GGA-PBE gives HgPd₂Pt(010) surface in #12 (thickness t = 5.8 Å) a mean distance to the closest neighbouring atom of 2.730 angstrom, a distance between the top and bottom atomic planes of the slab of 4.650 angstrom and a minimum nearest-neighbour distance of 2.694 angstrom.